According to GGA-PBEsol, the (001) surface plane of orthorhombic Y2NiGa (Amm2) (NM calculation) has a surface energy of 0.92 J/m².